Calculated properties

Compound; Symmetry; Theory; Remark; Electronic DOS in a window of about ±0.2 eV centered on the Fermi energy [states/eV per atom]
MnP-type PtGe; Pnma; PBEsol; -; 0.250
AuGaO2; P4/mmm; r²SCAN; doubtful: the average over energy may be far from the value at the Fermi level itself, and can even change the other way; 0.477